We ran r2SCAN+rVV10 on sphalerite-structure Al<sub>0.67</sub>Sc<sub>0.33</sub>N:B (12.5 at.% of cations) (stress-free, Al<sub>26</sub>Sc<sub>16</sub>B<sub>6</sub>N<sub>48</sub> SQS supercell, one configuration) and found that its volume/cation is 22.17 Å³.
We ran LAK on r2SCAN geometries on an O atom (neighbours Ga at 1.82 Å (which has 4 O), Ga at 1.85 Å (4 O), In at 2.07 Å (5 O); 2.33 Å from the defect) at an O vacancy (charge +2; the missing O was bonded to 2 In, 1 Ga and 1 Zn; nearest metals Ga at 2.0 Å, In at 2.1 Å, In at 2.5 Å, Zn at 2.6 Å and Zn at 3.2 Å) in non-crystalline In–Ga–Zn oxide with [In]:[Ga]:[Zn] = 4:2:3 (remark: such values missed their lab check; a learned potential made the glass) and found that its ¹⁷O NMR quadrupolar coupling parameter C_Q is 4.25 MHz and its asymmetry parameter of the nuclear quadrupole interaction is 0.65.
When the reaction B-C + HF → B-F + H-C of one molecule with one B-C bond in SiBCN (amorphous, 8 at% H, model formula Si<sub>28</sub>B<sub>24</sub>N<sub>54</sub>C<sub>8</sub>H<sub>10</sub>) (at one 1.78 Å bond picked as typical, with the attacked B bonded to 3 N and 1 C, and the leaving C to 3 B and 1 Si at angles of 81°, 94° and 122° to the bond, in the product) is calculated with r2SCAN+rVV10 (remark: the glass is a bond-switching model; the molecule splits at another bond first), the atoms-in-molecules (AIM) charge on the B undergoing attack is 2.28 e, the partial charge (Bader) on the leaving C is -2.08 e, the net atomic charge of the molecule's F from Bader analysis is -0.86 e and the net atomic charge of the transferred H from Bader analysis is 0.05 e.
When *SiF<sub>3</sub>N(CH<sub>3</sub>)<sub>2</sub> → *N(CH<sub>3</sub>)<sub>2</sub> + *SiF<sub>3</sub> on the Si-terminated (111) facet of NiSi<sub>2</sub> is calculated with RPBE//rev-vdW-DF2 (remark: not checked against measurements), the energy change of the surface reaction, each species adsorbed on its own is -0.39 eV.
We ran PBEsol ΔSCF on r2SCAN geometries on a complex of S replacing O and F in an interstitial position (S<sub>O</sub>–F<sub>i</sub>) in monoclinic HfO<sub>2</sub> (P2<sub>1</sub>/c) (charge -1, on the O site with 3 Hf at 2.04 to 2.14 Å, atom: F with 3 Hf at 2.14 to 2.55 Å, 5 O at 2.26 to 2.58 Å and 1 S at 2.61 Å, part of the defect) (remark: such values missed their lab check, which had only other elements) and found that its F 1s core-level binding energy shift relative to substitutional F on the O site in charge state +1 is -2.13 eV.
When the gas-phase dissociation SiF2I → SiF2 + I is calculated with PBE0-D3(BJ)//ωB97X-D3(BJ) (remark: not checked against measurements), the bond dissociation energy at 0 K is 1.39 eV.
When gaseous InH(OMe)2 (name: hydridodimethoxoindium) is calculated with CCSD(T)//ωB97X-D3(BJ) (remark: not checked against measurements), the VIE is 9.76 eV, the adiabatic ionization energy (rearranged cation) is 8.32 eV, the electron affinity E(optimized neutral) − E(optimized anion) is 1.00 eV and the VDE of the anion is 1.96 eV.
We ran r2SCAN on an In atom (bonded to 5 O; to 6 O without the defect; 2.65 Å from the defect) at interstitial H (charge -1; as a hydroxyl; nearest metals In at 2.7 Å, In at 2.7 Å, In at 2.7 Å, Ga at 2.8 Å and In at 3.2 Å) in non-crystalline In-Ga oxide of metal composition In:Ga = 3:1 (remark: such values missed their lab check, which had only other elements; a learned potential made the glass; metals trap two of the electrons, and in HSE06 such forms are almost never as stable as charge +1; includes a lasting rearrangement of the glass) and found that its ¹¹⁵In quadrupolar coupling constant C_Q is -119 MHz and its asymmetry parameter of the nuclear quadrupole interaction is 0.71.
When an In atom (bonded to 6 O at 2.15 to 2.24 Å) in amorphous InGaZnO<sub>4</sub> (defect-free, melt-quenched sample 1) is calculated with r2SCAN (remark: such values missed their lab check, which had only other elements; a learned potential made the glass), the ¹¹⁵In quadrupolar coupling constant C_Q is -133 MHz and the asymmetry parameter of the nuclear quadrupole interaction is 0.45.
When substitutional Se (Se<sub>Ge</sub>) in α-Ge (total magnetization (μB): 1 for q = +1, 0 for q = 0) is calculated with HISS (remark: such values missed their lab check), the spectral width of the emission at T = 0 K (e⁻ capture, initial q = +1) is 0.04 eV and the emission linewidth at 0 K for hole capture by the 0 charge state is 0.04 eV.
When BCl3 adsorbed on bare Al(111) (coverage 0.91 per nm², intact) is calculated with r2SCAN+rVV10, the shortest bond from adsorbate Cl to surface Al is 2.47 Å, the shortest bond from adsorbate B to surface Al is 2.22 Å and the largest change in B–Cl bond distance upon adsorption is 0.208 Å.
We ran RPBE ΔSCF on r2SCAN+rVV10 geometries on an O atom (bonded to H and C) of intact adsorbed HCOOH on clean Cu(111) surface (coverage = 1.14/nm2) and found that its O 1s binding energy (referenced to the Fermi level, calibrated to one measured line) is 533.53 eV.